{"formula": "Mn3Rh3Sn2 intermetallic", "sg": "P4mm", "case": "lattice parameters set to Mn3Fe3Sn2 values", "xc": "DFT-PBEsol", "net magnetic moment [μB per atom]": 0.9}
{"formula": "SrNi3Sn4O12 (strontium nickel tin oxide)", "sg": "Im-3", "xc": "PBE+U", "net magnetic moment [μB per atom]": 0.3}
{"formula": "NiC2N2S2", "case": "sheet", "xc": "r²SCAN+rVV10", "net magnetic moment [μB per atom]": 0.3}
{"formula": "K2MnO2 (potassium manganese oxide)", "sg": "Ibam", "xc": "PBE+U", "net magnetic moment [μB per atom]": 0.0}
{"formula": "VMnB4 (vanadium manganese boride)", "sg": "Pmmm", "case": "-1.2% (100) biaxial strain", "xc": "DFT-PBE", "net magnetic moment [μB per atom]": 0.3}
{"formula": "WNbCo6 intermetallic", "sg": "P-6m2", "xc": "WC", "net magnetic moment [μB per atom]": 0.0}
{"formula": "Mo4CoNi intermetallic", "sg": "R-3m", "case": "under an applied pressure of 3 GPa", "xc": "DFT-PBE", "remark": "doubtful", "net magnetic moment [μB per atom]": 0.0}
{"formula": "MnSbS2Br", "sg": "C2/m", "case": "ferromagnetic", "xc": "DFT-PBEsol", "net magnetic moment [μB per atom]": 1.0}